| Compound | Case | Theory | Remark | Result |
|---|---|---|---|---|
| surface reaction SiHCl3(ad) → SiCl3(ad) + H(ad) on the Si termination of tetragonal WSi2(112) in the presence of preadsorbed Si (14.5 atoms per nm²) | slab area 1.24 × 10⁻¹⁴ cm² per cell | harmonic transition-state theory on optB88-vdW//rev-vdW-DF2 | the same calculation in rev-vdW-DF2 missed its lab check on clean surfaces' barriers; the surface itself rearranges; the search may have missed a lower arrangement of the layer | log10(k_rev/s⁻¹) at 300 °C, per site at unit coverages -8.1 |
| HCOOH(ad) → COOH(ad) + H(ad) on EtCp/Ir(111) (EtCp precoverage 1.2 × 10¹⁴ cm⁻²) | slab area 1.61 × 10⁻¹⁴ cm² per cell | harmonic transition-state theory on RPBE//rev-vdW-DF2 | - | log10(k_rev/s⁻¹) at 300 °C, per site at unit coverages 1.8 |
| dissociation of adsorbed Si3H8 into adsorbed SiH3SiH2 and SiH3 on the Ni/Si-terminated NiSi(111) surface bearing 1.9 acetylacetonate (acac) per nm² | 1.54 nm² cell, acac: acetylacetonate | harmonic transition-state theory on RPBE//rev-vdW-DF2 | the surface itself rearranges; only an estimate, as no saddle converged | log10(k_rev/s⁻¹) at 300 °C, per site at unit coverages -10.5; decadic logarithm of the reactive sticking coefficient at 300 °C in the absence of blocking by the layer -25.0 |
| elementary step HCOOH* → HCOO* + H* on (CH3)3CN-covered Mo(321) with 3.0 preadsorbed (CH3)3CN per nm² | slab area 1.67 × 10⁻¹⁴ cm² per cell | harmonic transition-state theory on rev-vdW-DF2 | this method missed its lab check on clean surfaces' barriers; the layer rearranges into a higher form than its reference, and a lower one may exist; the layer has a lower arrangement that the search missed; counts from the reactant's rearranged layer; the search may have missed a lower arrangement of the layer | log10(k_rev/s⁻¹) at 300 °C, per site at unit coverages -5.0 |
| the reaction Al(C2H5)3Cl* → Al(C2H5)2Cl* + C2H5* on Al/Ru-terminated RuAl(110) | - | harmonic transition-state theory on RPBE//rev-vdW-DF2 | - | log10(k_rev/s⁻¹) at 300 °C, per site at unit coverages 2.5 |
| reaction of adsorbed Si3H8 with adsorbed Br to give adsorbed SiH3SiH2SiH2 and HBr on the Si-terminated hexagonal MoSi2(10-11) surface | - | harmonic transition-state theory on optB88-vdW//rev-vdW-DF2 | the same calculation in rev-vdW-DF2 missed its lab check on barriers; a bond is so stretched that an adsorbate may be little more than its pieces | log10(k_rev/s⁻¹) at 300 °C, per site at unit coverages 2.5 |
| chd(ads) → cyclo[CH2CHCHCHCHCH](ads) + H(ads) on Cl-precovered Ru(0001) (5.9 Cl per nm²) | 1.02 nm² cell, chd: 1,3-cyclohexadiene | harmonic transition-state theory on RPBE//rev-vdW-DF2 | - | log10(k_rev/s⁻¹) at 300 °C, per site at unit coverages 8.5 |
| the reaction Mo(NH2)Cp2* + H* → Mo(NH2)(Cp)* + CpH* on Mo/N-terminated β-Mo2N(001) | - | harmonic transition-state theory on rev-vdW-DF2 | this method missed its lab check on barriers; only an estimate, as no saddle converged | log10(k_rev/s⁻¹) at 300 °C, per site at unit coverages -11.2 |
| the reaction AlH(CH3)2* → AlH(CH3)* + CH3* on Al/Sc-terminated Al3Sc(111) precovered with 8.6 Br per nm² | 1.16 nm² cell | harmonic transition-state theory on r2SCAN+rVV10//rev-vdW-DF2 | the same calculation in rev-vdW-DF2 missed its lab check on clean surfaces' barriers; an adsorbed state may be short-lived; no saddle, and the path may rise further | log10(k_rev/s⁻¹) at 300 °C, per site at unit coverages 7.7 |
| SiH2I2* → SiHI2* + H* on the Si-terminated TaSi2(10-12) surface with 3.9 N(CH3)2/nm² preadsorbed | slab area 1.53 × 10⁻¹⁴ cm² per cell | harmonic transition-state theory on optB88-vdW//rev-vdW-DF2 | the same calculation in rev-vdW-DF2 missed its lab check on clean surfaces' barriers; the surface itself rearranges; the layer rearranges into a higher form than its reference, and a lower one may exist; the barrier may be far too high, as the top wasn't joined to the reactant; no saddle, as the path falls straight to the products | log10(k_rev/s⁻¹) at 300 °C, per site at unit coverages 5.9 |
| the reaction AlH(CH3)2* → Al(CH3)2* + H* on Al/Co-terminated CoAl(110) precovered with 6.6 CH3 per nm² | 0.91 nm² cell | harmonic transition-state theory on rev-vdW-DF2 | this method missed its lab check on clean surfaces' barriers; the layer rearranges into a higher form than its reference, and a lower one may exist; an adsorbed state may be short-lived | log10(k_rev/s⁻¹) at 300 °C, per site at unit coverages 11.6 |
| the reaction RhCl(CO)2* + Zn* → Rh(CO)2* + ZnCl* on Rh(111) | - | harmonic transition-state theory on optB88-vdW//rev-vdW-DF2 | the same calculation in rev-vdW-DF2 missed its lab check on barriers; a ligand is bound by another atom than usual; close to its periodic image, so may depend on the cell's size; a lower path, on which other bonds change too, may exist | log10(k_rev/s⁻¹) at 300 °C, per site at unit coverages 9.7 |